When Nb5TaN6 [P-6m2] (under 5 GPa pressure) is calculated with PBE, the near-Fermi-level density of states (DOS, window half-width ≈ 0.4 eV) is 0.203 states/eV per atom.
We ran TPSS on MoWS3O [Amm2] and found that its near-Fermi-level density of states (DOS, window half-width ≈ 0.4 eV) is 0.549 states/eV per atom.
When CuCo2P2I2 [F-43m] is calculated with PBE (remark: doubtful), the near-Fermi-level density of states (DOS, window half-width ≈ 0.4 eV) is 0.554 states/eV per atom and the degree of spin polarisation around EF is -36.96 %.
We ran PBE on V2WHfO8 [Cmmm] (spins antiparallel between neighbouring (010) planes) and found that its near-Fermi-level density of states (DOS, window half-width ≈ 0.4 eV) is 0.548 states/eV per atom, its maximum spin magnetic moment on a single atom is 1.608 Bohr magnetons and its energy relative to the solution obtained from ferromagnetic initial spins is 36.13 meV per V atom.
We ran r2SCAN+SOC on In9Ni4La11 [Cmmm] ([001]–[010] shear strain: +3.38%) and found that its near-Fermi-level density of states (DOS, window half-width ≈ 0.4 eV) is 0.643 states/eV per atom.
We ran GFN1-xTB (tight binding) on Ge6Si5C [P3m1] ((11-20) biaxial strain, ε = -2.4%) and found that its near-Fermi-level density of states (DOS, window half-width ≈ 0.4 eV) is 0.155 states/eV per atom.
When Mo2LiO4 [Fd-3m] is calculated with r2SCAN, the near-Fermi-level density of states (DOS, window half-width ≈ 0.4 eV) is 0.455 states/eV per atom.
When AlW2 [P42/mnm] ((110) biaxial strain, ε = +1%) is calculated with PBE, the near-Fermi-level density of states (DOS, window half-width ≈ 0.4 eV) is 0.543 states/eV per atom, the energy relative to the unstrained structure is 4.252 meV per atom and the avg. in-plane stress (+ = tension) is 4.342 GPa.
We ran PBEsol on Fe2Tl [Cmmm] (remark: not the ground state) and found that its near-Fermi-level density of states (DOS, window half-width ≈ 0.4 eV) is 0.905 states/eV per atom and its maximum spin magnetic moment on a single atom is 2.300 Bohr magnetons.
When MgZn2-type Al2Hf (+1.6% biaxial strain parallel to (0001), zero out-of-plane strain) is calculated with PBE, the near-Fermi-level density of states (DOS, window half-width ≈ 0.4 eV) is 0.387 states/eV per atom, the energy relative to the unstrained structure is 7.808 meV per atom and the avg. in-plane stress (+ = tension) is 4.448 GPa.
When ordered Ta0.5Nb0.5N [P-6] (+3% biaxial strain parallel to (0001), zero out-of-plane strain) is calculated with PBEsol, the near-Fermi-level density of states (DOS, window half-width ≈ 0.4 eV) is 0.139 states/eV per atom, the energy relative to the unstrained structure is 43.02 meV per atom and the avg. in-plane stress (+ = tension) is 19.77 GPa.
We ran rSCAN on ordered W0.5Mo1.5N [P-4m2] (50% unlike-species pairs, P-4m2 ordering) and found that its near-Fermi-level density of states (DOS, window half-width ≈ 0.4 eV) is 0.601 states/eV per atom.
We ran PBEsol on Co3N4 [Fd-3m] (with the lattice vectors of Co3O4) (remark: doubtful) and found that its near-Fermi-level density of states (DOS, window half-width ≈ 0.4 eV) is 0.844 states/eV per atom.
When TaVS5 [Pmm2] is calculated with LDA, the near-Fermi-level density of states (DOS, window half-width ≈ 0.4 eV) is 0.641 states/eV per atom, the degree of spin polarisation around EF is 7.07 % and the maximum spin magnetic moment on a single atom is 0.392 Bohr magnetons.
When PbSi2Ge3 [C222] is calculated with LDA, the near-Fermi-level density of states (DOS, window half-width ≈ 0.4 eV) is 0.094 states/eV per atom.
When VTi3O8 [Cmmm] (+2.4% biaxial strain parallel to (001), zero out-of-plane strain) is calculated with PBEsol (remark: doubtful), the near-Fermi-level density of states (DOS, window half-width ≈ 0.4 eV) is 0.293 states/eV per atom, the degree of spin polarisation around EF is 84.76 % and the energy relative to the unstrained structure is 15.42 meV per atom.
When TaMo3Te8 [P-6m2] is calculated with rev-vdW-DF2 (remark: doubtful), the near-Fermi-level density of states (DOS, window half-width ≈ 0.4 eV) is 0.272 states/eV per atom.
When V2MoNbO8 [Pmmm] ((001) biaxial strain, ε = +0.8%) is calculated with PBE, the near-Fermi-level density of states (DOS, window half-width ≈ 0.4 eV) is 0.529 states/eV per atom, the degree of spin polarisation around EF is 62.48 %, the maximum spin magnetic moment on a single atom is 1.274 Bohr magnetons, the energy relative to the unstrained structure is 1.967 meV per atom and the avg. in-plane stress (+ = tension) is 3.898 GPa.
When W3NbO8 [Cm] (with the lattice vectors of NbV3O8) is calculated with PBE (remark: doubtful: a control may not isolate what it is meant to, or may not be quite as described), the near-Fermi-level density of states (DOS, window half-width ≈ 0.4 eV) is 0.396 states/eV per atom.
When Ag5In3O4 [C2/m] is calculated with LDA, the near-Fermi-level density of states (DOS, window half-width ≈ 0.4 eV) is 0.222 states/eV per atom.
We ran PBE on Au4In7Sb [Amm2] and found that its near-Fermi-level density of states (DOS, window half-width ≈ 0.4 eV) is 0.323 states/eV per atom.
When Ni9PtFe2 [P4/mmm] is calculated with PBEsol, the near-Fermi-level density of states (DOS, window half-width ≈ 0.4 eV) is 1.073 states/eV per atom, the degree of spin polarisation around EF is -50.58 % and the maximum spin magnetic moment on a single atom is 2.804 Bohr magnetons.
When ZnCd3Pb2Se6 [P4/mmm] (under 2 GPa pressure) is calculated with PBEsol, the near-Fermi-level density of states (DOS, window half-width ≈ 0.4 eV) is 0.186 states/eV per atom.
We ran PBEsol on VMoHf2O8 [Cmm2] (remark: doubtful: the average over energy may be far from the value at the Fermi level itself, and can even change the other way) and found that its near-Fermi-level density of states (DOS, window half-width ≈ 0.4 eV) is 0.336 states/eV per atom and its degree of spin polarisation around EF is 78.51 %.
We ran PBE on TiNb2N3 [C2/m] (-3.6% biaxial strain in the (001) plane, other dimensions held) and found that its near-Fermi-level density of states (DOS, window half-width ≈ 0.4 eV) is 0.400 states/eV per atom, its energy relative to the unstrained structure is 61.17 meV per atom and its avg. in-plane stress (+ = tension) is -28.37 GPa.
We ran PBEsol on CoNi3Si8 [Cmmm] (+4.5% shear strain between [100] and [001]) and found that its near-Fermi-level density of states (DOS, window half-width ≈ 0.4 eV) is 0.198 states/eV per atom, its energy relative to the unstrained structure is 3.974 meV per atom and its shear component of the stress tensor is 2.114 GPa.
When ordered Hf0.5Zr0.5N [P3m1] is calculated with PBE, the near-Fermi-level density of states (DOS, window half-width ≈ 0.4 eV) is 0.310 states/eV per atom.
We ran PBEsol on Ni5Pt4Fe3 [Amm2] (+4.5% biaxial strain parallel to (010), zero out-of-plane strain) (remark: doubtful: the average over energy may be far from the value at the Fermi level itself, and can even change the other way) and found that its near-Fermi-level density of states (DOS, window half-width ≈ 0.4 eV) is 0.987 states/eV per atom.
We ran WC on Al2Ni9Nb [P4/mmm] (under uniaxial strain of -1.5% in the [100] direction) (remark: doubtful) and found that its near-Fermi-level density of states (DOS, window half-width ≈ 0.4 eV) is 0.500 states/eV per atom.
We ran rSCAN on pyrite-type IrO2 and found that its near-Fermi-level density of states (DOS, window half-width ≈ 0.4 eV) is 0.621 states/eV per atom.
When HfZr4Se10 [R-3m] is calculated with PBEsol (remark: doubtful), the near-Fermi-level density of states (DOS, window half-width ≈ 0.4 eV) is 0.363 states/eV per atom.
When PtCoSi2 [Pm] (under 6 GPa pressure) is calculated with r2SCAN, the near-Fermi-level density of states (DOS, window half-width ≈ 0.4 eV) is 0.201 states/eV per atom.